## Ta4Cu2N [Fd-3m]
r2SCAN meta-GGA results
interband ε2 (3 eV): 16
interband ε2 (5 eV): 9.7